DFT results

Crystal; Symmetry; System; Theory; Remark; Conduction-band effective mass [m_e]; measured
CaAl2HfO6; Imm2; -; PBEsol; -; 1.09; -
InSbSe3; R3m; -1.5% (0001) biaxial strain; rVV10; doubtful; 0.18; -
In2Ga2P3As; R3m; -; PBEsol; doubtful: the gap is so narrow that the bands may be inverted; 0.04; -
Cd6S2SeTe3; Cm; -1% (001) biaxial strain; LDA; -; 0.06; -
HfTi3O8; P2/m; -; PBE; doubtful; 0.92; -
K2CuAs; Cmcm; -; PBE; -; 0.28; -
trigonal Te; P3121; -; r2SCAN; -; 0.10; electron mass = 0.08 m_e (density-of-states)
CuMnO2; P-1; +1.5% (001) biaxial strain; PBEsol; doubtful: the k-points may have missed a band edge, or a crossing of bands; 0.85; -
Pb2TiSnO6; P4/mmm; -; PBEsol; doubtful; 0.70; -
Y4Sc2InGaN8; Cm; -3.6% (001) biaxial strain; PBEsol; -; 0.26; -
ZrSn3Se8; P-3m1; -; r2SCAN; -; 0.41; -
Sc5InN6; C2/m; -; PBEsol; doubtful: the k-points may have missed a band edge, or a crossing of bands; 0.34; -